RuCu [R-3m] by MACE-MPA-0 (machine-learned potential) => modulus of rigidity (Hill average) 78.20 GPa, Young's modulus (Voigt–Reuss–Hill average) 208.9 GPa, elastic stiffness c11 354.7 GPa, elastic stiffness c12 195.4 GPa, elastic stiffness c13 125.7 GPa, elastic stiffness c33 318.4 GPa
LiSn2C4 [Amm2] by SevenNet-l3i5 (machine-learned potential) (remark: doubtful: it includes the strain energy of another functional's geometry) => ΔE_f 0.6 eV atom⁻¹